CdZnSc4O8 (space group F-43m) was studied in MACE-MPA-0+D3(BJ) (machine-learned potential), where its formation energy equals -3.1 eV atom⁻¹.
Within PBE, MgHgAsBr (space group P3m1) is found to have a formation energy of -0.5 eV atom⁻¹.
Y2AsPO8 (space group I-4m2) was studied in PW91 (remark: doubtful: it includes the strain energy of another functional's geometry), where its formation energy equals -2.7 eV atom⁻¹.
Within PW91, TiSn₃S₈ (space group R3̄m) (remark: doubtful: it includes the strain energy of another functional's geometry) is found to have a formation energy of -0.6 eV atom⁻¹.
Within r²SCAN, Sn₄C₃Ge (space group Amm2) is found to have a formation energy of 0.8 eV atom⁻¹.
Within LDA, Sn3Zn5Se7Te (space group Pm) (remark: doubtful: it includes the strain energy of another functional's geometry) is found to have a formation energy of -0.3 eV atom⁻¹.
B6AsSb5 (space group P3m1) was studied in SevenNet-0 (machine-learned potential), where its formation energy equals 0.3 eV atom⁻¹.
Within LDA, TiIr₂Al (space group P4/mmm) is found to have a formation energy of -1.0 eV atom⁻¹.
La₃Pb₇ (space group Cmmm) was studied in PBE (remark: doubtful: it includes the strain energy of another functional's geometry), where its formation energy equals -0.5 eV atom⁻¹.
Within r²SCAN, BiTiO₃ (space group R3m) is found to have a formation energy of -2.2 eV atom⁻¹.
rocksalt CdTe was studied in LAK, where its formation energy equals -0.4 eV atom⁻¹. In the lab, CdTe (F-43m) shows a formation enthalpy of -103 kJ/mol (298 K).
CuCoAl₂ (space group Fm3̄m) was studied in PET-OMat-S (machine-learned potential), where its formation energy equals -0.4 eV atom⁻¹.
Pt₅SSe₅Te₄ (space group P3m1) was studied in PBE+D3(BJ), where its formation energy equals -0.4 eV atom⁻¹.
Within PBE, InAuO (space group P4/mmm) is found to have a formation energy of 0.0 eV atom⁻¹.
Within r²SCAN, Li₆CSe (space group P6̄m2) (remark: doubtful) is found to have a formation energy of -0.3 eV atom⁻¹.
PtIr₂NiSi₄ (space group Pm) was studied in PBEsol (remark: doubtful: it includes the strain energy of another functional's geometry), where its formation energy equals -0.7 eV atom⁻¹.
Within PBE, Ba₂LaAg₅Te₆ (space group C2/m) (remark: doubtful: it includes the strain energy of another functional's geometry) is found to have a formation energy of -0.8 eV atom⁻¹.
Ag₂MnF₄ (space group Fmmm) was studied in PBEsol, where its formation energy equals -1.4 eV atom⁻¹.
Within rev-vdW-DF2, W3MoSe8 (space group P-6m2) is found to have a formation energy of -0.6 eV atom⁻¹.
Within PBEsol, NaLiTa2O6 (space group R32) is found to have a formation energy of -2.7 eV atom⁻¹.
Within PBEsol, Y₂Sc₃AlN₆ (space group Cm) (remark: doubtful: it includes the strain energy of another functional's geometry) is found to have a formation energy of -1.8 eV atom⁻¹.
Li₃AgV₂F₁₂ (space group P1) was studied in PBE+U, where its formation energy equals -2.9 eV atom⁻¹.
Hg₆SeSTe₄ (space group C222) was studied in PBE+D3(BJ), where its formation energy equals -0.2 eV atom⁻¹.
TaRu₃C₄ (space group Cmmm) was studied in vdW-DF-cx (remark: doubtful: it includes the strain energy of another functional's geometry), where its formation energy equals 0.4 eV atom⁻¹.